With r²SCAN+rVV10, we obtain for GeAs₄Te₇ (P3̄m1) (remark: has imaginary modes) a most imaginary phonon frequency of -57 cm-1 and a highest phonon frequency of 203 cm-1.

With r²SCAN+U, we obtain for CrCaSi₂O₆ (C2/c) (remark: has imaginary modes) a most imaginary phonon frequency of -141 cm-1, a highest phonon frequency of 1132 cm-1 and a highest longitudinal phonon frequency at gamma of 1114 cm-1.

Calculations on NbCsB₂O₆ (Pmn2₁) with r²SCAN (remark: has imaginary modes) yield a most imaginary phonon frequency of -20 cm-1, a highest phonon frequency of 1523 cm-1 and a highest longitudinal phonon frequency at gamma of 1523 cm-1.

Calculations on Bi₂BaSe₄ (Cmcm) with r²SCAN+rVV10 (remark: has imaginary modes) yield a most imaginary phonon frequency of -20 cm-1, a highest phonon frequency of 196 cm-1 and a highest longitudinal phonon frequency at gamma of 196 cm-1.

With r²SCAN, we obtain for Li₄Ge₉O₂₀ (C2) (remark: has imaginary modes) a most imaginary phonon frequency of -104 cm-1, a highest phonon frequency of 943 cm-1 and a highest longitudinal phonon frequency at gamma of 943 cm-1.

With r²SCAN+rVV10, we obtain for Hg₄TeSe₂S (I4̄2m) (remark: has imaginary modes) a most imaginary phonon frequency of -6 cm-1.

Calculations on SiO₂ (silica) (P6₃22) with r²SCAN (remark: has imaginary modes) yield a most imaginary phonon frequency of -56 cm-1, a highest phonon frequency of 1290 cm-1 and a highest longitudinal phonon frequency at gamma of 1290 cm-1.

Calculations on CaBF₅ (C2/c) with r²SCAN (remark: has imaginary modes) yield a most imaginary phonon frequency of -18 cm-1, a highest phonon frequency of 1172 cm-1 and a highest longitudinal phonon frequency at gamma of 1172 cm-1.

With r²SCAN, we obtain for In₂IrLa (Cmcm) (remark: has imaginary modes) a most imaginary phonon frequency of -21 cm-1 and a highest phonon frequency of 170 cm-1.

With r²SCAN, we obtain for CaAl2TeO6 (C2/c) (remark: has imaginary modes) a most imaginary phonon frequency of -63 cm-1, a highest phonon frequency of 968 cm-1 and a highest longitudinal phonon frequency at gamma of 968 cm-1.

Calculations on CrTiNbO6 (P42nm) with r²SCAN+U (remark: has imaginary modes) yield a most imaginary phonon frequency of -63 cm-1 and a highest phonon frequency of 826 cm-1.

Calculations on Ba2AgF6 (Cmce) with r²SCAN (remark: has imaginary modes) yield a most imaginary phonon frequency of -71 cm-1, a highest phonon frequency of 491 cm-1 and a highest longitudinal phonon frequency at gamma of 489 cm-1.

Calculations on V₂NbSr₃O₉ (P2) with r²SCAN+U (remark: has imaginary modes) yield a most imaginary phonon frequency of -63 cm-1 and a highest phonon frequency of 819 cm-1.

With r²SCAN+U, we obtain for WIn₂O₄ (P3̄m1) (remark: has imaginary modes) a most imaginary phonon frequency of -77 cm-1 and a highest phonon frequency of 938 cm-1.

With r²SCAN, we obtain for cubic perovskite ZnAgF₃ (remark: has imaginary modes) a most imaginary phonon frequency of -135 cm-1, a highest phonon frequency of 571 cm-1 and a highest longitudinal phonon frequency at gamma of 528 cm-1.

Calculations on CaYCuSe3 (Cmcm) with r²SCAN (remark: has imaginary modes) yield a most imaginary phonon frequency of -20 cm-1, a highest phonon frequency of 243 cm-1 and a highest longitudinal phonon frequency at gamma of 243 cm-1.

With r²SCAN, we obtain for SnBa₄F₁₀ (I4/m) (remark: has imaginary modes) a most imaginary phonon frequency of -93 cm-1, a highest phonon frequency of 341 cm-1 and a highest longitudinal phonon frequency at gamma of 341 cm-1.

With r²SCAN+U, we obtain for Rb2UF6 (Cmcm) (remark: has imaginary modes) a most imaginary phonon frequency of -24 cm-1 and a highest phonon frequency of 502 cm-1.

With r²SCAN, we obtain for CrSc₆O₁₂ (R3̄) (remark: has imaginary modes) a most imaginary phonon frequency of -144 cm-1 and a highest phonon frequency of 739 cm-1.

Calculations on Pd₄Ni₃SrO₁₂ (Im3̄) with r²SCAN+U (remark: has imaginary modes) yield a most imaginary phonon frequency of -146 cm-1.

Calculations on CuAg₂AsSe₄ (I4̄) with r²SCAN+rVV10 (remark: has imaginary modes) yield a most imaginary phonon frequency of -18 cm-1.

With r²SCAN, we obtain for IrZnSr₃O₆ (C2/c) (remark: has imaginary modes) a most imaginary phonon frequency of -61 cm-1.

Calculations on YBi2IrO8 (Cmmm) with r²SCAN (remark: has imaginary modes) yield a most imaginary phonon frequency of -54 cm-1.

With r²SCAN+U, we obtain for VNiO₄ (Cm) (remark: has imaginary modes) a most imaginary phonon frequency of -37 cm-1, a highest phonon frequency of 842 cm-1 and a highest longitudinal phonon frequency at gamma of 841 cm-1.